Simulation summary

Task: estimate the r2SCAN meta-GGA result for HfTiZnGa(100) (space group No. 119) (slab thickness = 8.2 Å).
Answer: electronic density of states near the Fermi level (within about 0.2 eV) 1.002 states/eV per atom